Simulation summary

With LDA, we obtain for La2PbSnO6 in R-3, #148 an elastic modulus C13 of 48.50 GPa, an elastic modulus C33 of 120.0 GPa, an elastic modulus C44 of 33.79 GPa, a Poisson's ratio (Hill) of 0.319, an aggregate compressional wave velocity VP of 4.554 km s⁻¹ and a speed of sound (shear waves, polycrystal) of 2.348 km s⁻¹.

With HSEsol, we obtain for AuCuCoSn in P3m1 an elastic modulus C13 of 84.26 GPa, an elastic modulus C33 of 181.0 GPa, an elastic modulus C44 of 39.51 GPa, a Poisson's ratio (Hill) of 0.409, an aggregate compressional wave velocity VP of 3.622 km s⁻¹ and a speed of sound (shear waves, polycrystal) of 1.418 km s⁻¹.

With PBEsol, we obtain for RuRh3 in P-6m2 an elastic modulus C13 of 189.7 GPa, an elastic modulus C33 of 556.0 GPa, an elastic modulus C44 of 89.11 GPa, a Poisson's ratio (Hill) of 0.311, an aggregate compressional wave velocity VP of 6.183 km s⁻¹ and a speed of sound (shear waves, polycrystal) of 3.239 km s⁻¹.

Calculations on TePBr in P3m1, #156 with HSE06+D3(BJ) yield an elastic modulus C13 of 17.63 GPa, an elastic modulus C33 of 47.32 GPa, an elastic modulus C44 of 19.75 GPa and a Poisson's ratio (Hill) of 0.225.

With PBEsol, we obtain for CaBeAsH in P3m1, #156 an elastic modulus C13 of 27.33 GPa, an elastic modulus C33 of 99.40 GPa, an elastic modulus C44 of 54.73 GPa, a Poisson's ratio (Hill) of 0.178, an aggregate compressional wave velocity VP of 6.221 km s⁻¹ and a speed of sound (shear waves, polycrystal) of 3.895 km s⁻¹.

Calculations on silver cadmium iodide (Ag2CdI4) in P-42m, #111 with GFN1-xTB (tight binding) yield an elastic modulus C13 of 11.19 GPa, an elastic modulus C33 of 20.30 GPa, an elastic modulus C44 of 9.03 GPa, a Poisson's ratio (Hill) of 0.302, an aggregate compressional wave velocity VP of 2.031 km s⁻¹ and a speed of sound (shear waves, polycrystal) of 1.081 km s⁻¹.

With PBEsol, we obtain for TaCoPtZn in I-4m2, #119 an elastic modulus C13 of 194.2 GPa, an elastic modulus C33 of 370.4 GPa, an elastic modulus C44 of 97.94 GPa and a Poisson's ratio (Hill) of 0.364.

With PBEsol, we obtain for AuAlSiSe4 in I-4, #82 an elastic modulus C13 of 33.99 GPa, an elastic modulus C33 of 64.68 GPa, an elastic modulus C44 of 29.41 GPa, a Poisson's ratio (Hill) of 0.272, an aggregate compressional wave velocity VP of 3.561 km s⁻¹ and a speed of sound (shear waves, polycrystal) of 1.992 km s⁻¹.